r²SCAN run on AlN (aluminum nitride), pair made of O replacing N and a vacancy on the N sublattice, lowest-energy configuration for each charge state (remark: the pair may not be bound; its two charges lie on unlike sites or axes; not checked against measurements) finished: transition level above valence band (+2/+1) = 2.87 eV, pressure coefficient of the transition level's height above the valence band (+2/+1) = -3 meV/GPa, pressure coefficient of the transition level's depth below the conduction band (+2/+1) = 45 meV/GPa
PBEsol run on perovskite-type GdScO3, (001) film, +2% epitaxial strain, P21/m phase, pseudocubic a ≤ b, monodomain, at constant strain and T = 0 K (remark: not checked against measurements) finished: permittivity between fields of ±1 MV/cm (normal to the film) = 22.4, polarization induced by 1 MV/cm (normal to the film) = 1.90 μC/cm², energy density stored at 1 MV/cm (normal to the film) = 0.94 J/cm³
r²SCAN+rVV10 run on tetragonal (P42/nmc) Hf0.5Zr0.5O2 with Ge on 3.12% of the cation sites and Ti on 3.12% of the cation sites, stress-free, one quasi-random Hf15Zr15GeTiO64 cell finished: mean Bader charge of Ge = 2.50 e, mean Bader charge of Hf = 2.74 e, mean Bader charge of Zr = 2.70 e, mean Bader charge of Ti = 2.34 e, mean Bader charge of O = -1.35 e
PBE0-D3(BJ)//ωB97X-D3(BJ) run on gaseous GeI⁻, triplet, anion of: iodogermylidyne radical (remark: the singlet is spin-contaminated, so the true gap is probably about twice this) finished: electronic energy of the singlet relative to the triplet = 0.25 eV
r²SCAN run on khatyrkite (copper dialuminide), In replacing Al (remark: not checked against measurements) finished: lowest principal value of the elastic dipole (positive if it expands the crystal) = 5.1 eV, middle principal value of the elastic dipole (positive if it expands the crystal) = 5.4 eV, highest principal value of the elastic dipole (positive if it expands the crystal) = 6.1 eV
RPBE on rescaled rev-vdW-DF2 geometries run on P in place of one Ru atom in the top plane of the Ru(10-10) surface (remark: the same calculation in rev-vdW-DF2 missed its lab check on pure metals) finished: substitution energy (P taken from gaseous PH3 minus 3/2 H2, Ru returned to solid Ru) = -1.78 eV, segregation energy (from the like site 4.6 Å deep, negative if this site is favored) = -2.53 eV
LAK on r²SCAN geometries run on In2O3:La (Ia-3, 6.25% of In sites, [La] = 1.9×10²¹ cm⁻³), periodic neutral impurity centers of point group 2, first coordination shell of 6 O, pristine r2SCAN lattice vectors, non-SOC calculation (remark: not checked against measurements; another form is close in energy, and other methods may prefer it) finished: shift on doping of the lowest level into which the valence band edge splits = -0.142 eV, spectral weight of the lowest level into which the valence band edge splits = 20 %, shift on doping of the second-lowest level into which the valence band edge splits = -0.055 eV, spectral weight of the second-lowest level into which the valence band edge splits = 40 %, shift on doping of the third-lowest level into which the valence band edge splits = 0.011 eV, spectral weight of the third-lowest level into which the valence band edge splits = 32 %
B3LYP-D4/C-PCM run on aqueous Si-O scission with H2F3⁻ as the etching species (Si(OH)3-OSiH3 cluster for SiO2), 3 added explicit waters, c(etchant) = 1 mol/L, along the associative path (remark: this method missed its lab check) finished: Gibbs energy rise at 25 °C (between the two points that set ωB97M-V's barrier) = 56.9 kJ/mol
HSE06 run on beta-silicon nitride (P63/m, no. 176), vacancy on the N sublattice, N site type: 3 × Si at mean 1.74 Å, spin polarization 1 μB at q = -2 and 0 μB at q = -3 (remark: such barriers missed their lab check, and real ones can be far lower) finished: classical capture barrier from the configuration-coordinate curves (electron capture at charge -2) = 0.09 eV, Marcus capture barrier (electron capture at charge -2) = 0.09 eV
r²SCAN run on amorphous Ga2O3, Ga atom (neighbours O at 1.86, 1.88, 2.05 and 2.15 Å; H at 1.64 Å; nearest metal Ga at 3.07 Å; 1.64 Å from the defect) at an O vacancy holding one H (charge +1; as H on metal; the missing O was bonded to 3 Ga; nearest metals Ga at 1.8 Å, Ga at 1.8 Å, Ga at 2.6 Å, Ga at 3.1 Å and Ga at 3.4 Å) (remark: not checked against measurements; a learned potential made the glass; without the cell's charged background, about 0.2 eV higher per unit of positive charge; with the core hole its sign may differ) finished: initial-state Ga 1s binding-energy shift (relative to its element's mean in the defect-free film) = 0.84 eV, initial-state Ga 1s binding-energy shift (relative to the same atom without the defect) = 0.42 eV
r²SCAN run on InGaZnO4 (amorphous), O atom (bonded to 2 Ga and 2 Zn; 3.32 Å from the defect) at interstitial H (charge +1; as a hydroxyl; nearest metals Ga at 2.4 Å, In at 2.6 Å, Ga at 2.8 Å, Ga at 2.9 Å and Zn at 3.0 Å) (remark: not checked against measurements; a learned potential made the glass; includes a lasting rearrangement of the glass; without the cell's charged background, about 0.2 eV higher per unit of positive charge; with the core hole its sign may differ) finished: initial-state O 1s binding-energy shift (relative to its element's mean in the defect-free film) = 0.66 eV, initial-state O 1s binding-energy shift (relative to the same atom without the defect) = 0.72 eV
r²SCAN+rVV10 run on free-standing ZrO2 slab (parent phase: polar orthorhombic Pca21, orientation: (111), cation layers: 5), polar along c, each face carrying 4 H2O per 46 Å² cell, with 1 H⁺ fewer on the positive face and 1 more on the negative face (remark: not checked against measurements; some molecules are loosely bound and turn easily; sensitive to the arrangement of H; the k-mesh can miss a band edge) finished: ionisation energy (polarization's positive face) = 6.32 eV, ionisation energy (polarization's negative face) = 5.48 eV, electron affinity (polarization's positive face) = 1.85 eV, electron affinity (polarization's negative face) = 1.01 eV, calculated band gap (counting any surface states) = 4.5 eV
HSE06 ΔSCF run on pseudomorphic Al0.25Ga0.75N on GaN(0001), Ga atom (bonded to 4 N at 1.95 to 1.96 Å; 6.2 Å into the GaN from the interface at the Ga face (0001) of GaN) in a stack (remark: atoms' shifts narrowly missed their lab check; one small model of the interface; the alloy is an ordered stand-in) finished: core-level Ga 2p binding-energy shift (relative to the mean line inside the GaN) = 0.00 eV
r²SCAN run on As substituting for Si at the coincidence interface of Si-terminated CoSi2(111) with N-terminated WC-type TaN(0001), most stable site, one solute atom per 0.86 nm², matched at 7:12 surface cells, rotated by 10.9°, TaN strained by -2.2% and -2.2% (remark: an idealized interface, with no sites tried inside the TaN; a lower structure may exist; the clean interface may be only metastable) finished: shortest As-Co distance from the solute = 2.24 Å, shortest As-Si distance from the solute = 2.59 Å, shortest As-N distance from the solute = 3.01 Å, Bader charge of the As solute = -0.25 e, Voronoi volume of the As solute = 13.9 Å³
HSE06-D3(BJ)//r²SCAN+rVV10 run on Cl-terminated Si(111) with one Cl per top-layer Si atom, etch step (*Si)3SiCl + Cl2(g) → (*Si)2SiCl2 + *SiCl (Cl2 breaking the Si-Si back bond), 1.15 nm^2 surface supercell (remark: not checked against measurements) finished: adsorption energy before reaction (negative if bound) = -0.18 eV
HSE06 ΔSCF on r²SCAN+rVV10 geometries run on hydroxylated (-111) face of monoclinic-phase HfO2 bearing 2.3 terminal and 2.3 bridging OH groups per square nanometer, O atom (in CHO2; bonded to C, and to Hf of the surface; one of 2 alike) of reacted HCOOH (split into CHO2 (on Hf) and H (on O)), at a coverage of 0.76/nm² (remark: not checked against measurements; other products may be lower) finished: core-level O 1s binding-energy shift (relative to O bonded to C in gaseous HCOOH) = -1.41 eV
RPA@PBEsol//r²SCAN+rVV10 run on RuCp2 adsorbed on α-cristobalite SiO2(101) with 4.9 F per nm², 0.61 intact molecules per nm² (remark: not checked against measurements) finished: adsorption energy (negative if bound) = -0.30 eV
PBEsol run on single Ru adatom on W(110) with Mo in a quarter of its top layer (remark: the same calculation in r2SCAN+rVV10 missed its lab check on metal adatoms; the added element's arrangement is assumed) finished: adsorption energy from the free atom (negative if bound) = -7.595 eV
ωB97M-V/SMD//B3LYP-D4 run on second saddle point on the path by which F⁻ cleaves the Si–O bond of the SiO2 model compound Si(OH)3-OSi(OH)3 in water, 6 further explicit waters, etchant at 1 mol/L, associative path; at this point: Si-O breaks finished: Si-O Wiberg bond order (bond to the leaving group) = 0.20, intrinsic atomic orbital charge on the central Si = 1.95 e, intrinsic atomic orbital charge on the leaving O = -1.05 e
B2GP-PLYP-D3(BJ)//ωB97X-D3(BJ) run on gas-phase electron-impact dissociative ionization LaH + e⁻ → H⁺ + La + 2e⁻ (remark: not checked against measurements; includes a large, rough spin-orbit shift; spin-contaminated; an atom's spin-orbit lowering may be too small) finished: thermochemical threshold energy at 0 K = 16.17 eV
HSE06 run on amorphous SiO2 on amorphous InGaZnO4, O atom (bonded to 1 H at 0.98 Å, 1 Zn at 2.09 Å and 2 In at 2.23 to 2.26 Å; bonded to the added H; 2.5 Å into the amorphous InGaZnO4 from the interface) at a Ga vacancy with added H (charge -2; 2.9 Å into the amorphous InGaZnO4 from the interface) in a stack (remark: one small model of the interface; includes a wider rearrangement of the stack) finished: intrinsic-atomic-orbital (IAO) charge of O (ground state) = -0.85 e
ωB97M-V//ωB97X-D3(BJ) run on gas-phase dissociation HiPr-fmd⁺ → (CH3)2CHNCHNH⁺ (rearranged) + iPr, parent molecule: N,N'-diisopropylformamidine (remark: not checked against measurements) finished: dissociation energy at 0 K = 1.34 eV
HSE06 run on an O vacancy near the interface of Si2N2O on Si(001), 1.8 Å into the amorphous Si2N2O from interface 2, at a site bonded to 2 Si (remark: one site in one model; a lower state of another sort isn't counted; this method missed its lab check) finished: effective correlation energy U (charge +1) = 0.53 eV
rev-vdW-DF2 run on H2O adsorbed on Si-terminated NiSi2(111) finished: zero-point energy change on adsorption = 0.07 eV, net Bader charge on the adsorbate = -0.02 e, work function change on adsorption (one adsorbate per 1.15 nm²) = -0.45 eV, highest harmonic wavenumber of the adsorbate = 3535 cm-1
transition-state theory on optB88-vdW//r²SCAN+rVV10 run on Mo (110), bare, reaction [C2H5O]* + HfCl4 → Cl* + [C2H5O]HfCl3 at a full inhibitor layer of ethanol (bound by EtOH → C2H5O* + ½ H2; 5.9 per nm²), less one molecule per cell,, 1.54 nm² surface unit cell, gas-phase pressure of 10 Pa (remark: not checked against measurements; from a constrained structure, not a true saddle; its electronic state is in doubt; the reference layer relaxed to a lower form; the top may be a constrained point on the way into the layer; with estimated vibrations) finished: Arrhenius activation energy of the reaction from the adsorbed state (250 °C) = 0.84 eV, log10 of the rate constant of the reaction from the adsorbed state in s⁻¹ (250 °C) = 4.8
HSE06-D3//r²SCAN+rVV10 run on tricarbonyl(2,3-dimethylbutadiene)ruthenium adsorbed on bare monoclinic WO3(001), 0.92 intact molecules per nm² (remark: not checked against measurements) finished: adsorption energy (negative if bound) = -1.07 eV
HSE06 at r²SCAN's lattice run on diamond (carbon), pair made of a substitutional As dopant and H at an interstitial site, q = 0, C3v finished: bond length H-As (at the defect) = 1.434 Å
transition-state theory on optB88-vdW//r²SCAN+rVV10 (no better than guessing on published processes) run on clean W(110) compared with amorphous SiO2 with an OH density of 4.1 nm⁻², initial uptake of bis(cyclopentadienyl)dimethylhafnium after the inhibitor butanal (100 Pa; a full layer wherever it stays), precursor pressure at the surface 10 Pa (remark: r2SCAN+rVV10 missed its lab check on sticking probabilities; first steps on ideal surfaces, not a film's selectivity; one patch of a glass that a learned potential made; the slab has a lower form; this approach missed its lab check on selectivity; uptake on W(110) is rough) finished: log10 of the uptake rate on W(110) over that on SiO2 (150 °C) = -3.2, log10 of the uptake rate on W(110) over that on SiO2 (250 °C) = -3.8
r²SCAN run on zircon-type hafnium silicate, C replacing O (remark: the spin is unsure) finished: local moment on the C atom (charge -1, in its PAW sphere) = 0.36 μB
LDA run on wurtzite AlN with 16.7% Ca and 16.7% Si on the cation sublattice, cell and ions relaxed to zero stress, single Al32Ca8Si8N48 SQS cell (remark: the same calculation in r2SCAN+rVV10 missed its lab check; functionals disagree widely) finished: electromechanical coupling kt² = 5.8 %
LAK ΔSCF on r²SCAN geometries run on amorphous In-Ga-Zn-O (In:Ga:Zn = 1:1:4), In atom (with a share of the trapped electrons; neighbours O at 2.08, 2.13 and 2.14 Å; nearest metal In at 2.66 Å; 4.4 Å from the defect) at interstitial H (charge -1; as a hydroxyl; nearest metals Zn at 2.2 Å, Zn at 2.3 Å, In at 2.5 Å, Zn at 2.7 Å and Zn at 2.9 Å) (remark: not checked against measurements; a learned potential made the glass; metals trap two of the electrons, and in HSE06 such forms are almost never as stable as charge +1; includes a lasting rearrangement of the glass; without the cell's charged background, about 0.2 eV higher per unit of positive charge) finished: core-level In 3d binding-energy shift (relative to its element's mean in the defect-free film) = -0.32 eV
rev-vdW-DF2 run on the reaction Ti(N(CH3)2)4(g) + 2 SiH2Cl2(g) → TiSi2(s) + 4 CH3NCH2(g) + 2 H2(g) + 4 HCl(g) (remark: this method missed its lab check, putting depositions too far uphill) finished: electronic reaction energy = 7.72 eV, reaction free energy with each gas at 1 bar (200 °C) = 2.51 eV, reaction free energy with each gas at 1 bar (300 °C) = 1.58 eV, reaction free energy with each gas at 1 bar (400 °C) = 0.64 eV